revTPSS gives magnesium germanium nitride [R-3m] (remark: doubtful: it includes the strain energy of another functional's geometry) a ΔHf of -0.45 eV per atom.
r2SCAN+rVV10 gives Zr7HfC5N3 [Cm] (remark: doubtful: it includes the strain energy of another functional's geometry) a ΔHf of -1.52 eV per atom.
In the lab, TiNi3 (D024, P63/mmc) shows a formation enthalpy of -140 kJ/mol, or -0.363 eV/atom. GGA-PBE gives L12 TiNi3 [Pm-3m] a ΔHf of -0.47 eV per atom.
DFT-LDA gives B4PN3 [Cm] a ΔHf of -0.79 eV per atom.
DFT-LDA predicts that a sheet of CrTa3Te3Se5 has a ΔHf of -0.50 eV per atom.
GGA-PBEsol gives Ga6InAlSb6As2 [Imm2] (remark: doubtful: it includes the strain energy of another functional's geometry) a ΔHf of -0.11 eV per atom.
MACE-MPA-0 (machine-learned potential) gives Mo2CrWB16 [P-1] a ΔHf of -0.17 eV per atom.
Experimentally, SiO2 (α-quartz, P3121) has a formation enthalpy of -911 kJ/mol (298 K). AM05 predicts that silicon dioxide [I-4] (remark: doubtful: it includes the strain energy of another functional's geometry) has a ΔHf of -2.62 eV per atom.
GGA-PBEsol predicts that PtNi7 [C2/m] has a ΔHf of -0.02 eV per atom.
DFT-LDA predicts that gadolinium orthogallate [R3c] has a ΔHf of -3.06 eV per atom.
PET-OMat-S (machine-learned potential) predicts that Heusler NiCo2Ge [Fm-3m] has a ΔHf of -0.09 eV per atom.
r2SCAN meta-GGA predicts that Ga4TeSe3 [P2/m] (remark: doubtful: it includes the strain energy of another functional's geometry) has a ΔHf of -0.60 eV per atom.
DFT-LDA predicts that a sheet of Pt3TeS2Se3 (remark: doubtful: it includes the strain energy of another functional's geometry) has a ΔHf of -0.34 eV per atom.
MACE-MPA-0 (machine-learned potential) predicts that a sheet of lanthanum tritelluride [Cmcm] (number of layers: 1) (remark: doubtful: it includes the strain energy of another functional's geometry) has a ΔHf of -1.12 eV per atom.
GGA-PBEsol gives Sn2CdPb3TeSe5 [Cmmm] a ΔHf of -0.44 eV per atom.
GGA-PBE gives the Li-Pt-Sn compound LiPt2Sn [P6_3/mmc] a ΔHf of -0.48 eV per atom.
LAK gives Zn3Ag5 [Amm2] (remark: doubtful: it includes the strain energy of another functional's geometry) a ΔHf of 0.08 eV per atom.
GGA-PBE gives Zn2SSe [P63mc] a ΔHf of -0.74 eV per atom.
GGA-PBEsol gives tungsten tin telluride (WSnTe4) [Imma] a ΔHf of 0.01 eV per atom.
Measurements on HfO2 (phase not stated) find a formation enthalpy of -1113.7 kJ/mol, or -3.8476 eV/atom. RPBE gives hafnia [P4_2/nmc] (remark: doubtful: it includes the strain energy of another functional's geometry) a ΔHf of -3.17 eV per atom.
BLYP predicts that Sb2STe2 [R3m] (remark: doubtful: it includes the strain energy of another functional's geometry) has a ΔHf of 0.01 eV per atom.
MACE-MPA-0 (machine-learned potential) predicts that the Be-Ga-Ti compound Be2GaTi3 [P-3m1] has a ΔHf of -0.21 eV per atom.
DFT-LDA gives a sheet of WPI [P6_3mc] (number of layers: 1) (remark: doubtful: it includes the strain energy of another functional's geometry) a ΔHf of 0.15 eV per atom.
GGA-PBEsol predicts that TiSiN2O [Cc] has a ΔHf of -1.76 eV per atom.